{"formula": "Se₄TeO", "sg": "C2", "xc": "r2SCAN+rVV10", "remark": "doubtful: the cell and its end members may not have kept one structure", "mixing energy relative to Se₂Te and Se₂O in the C2 structure [meV atom⁻¹]": 38.77}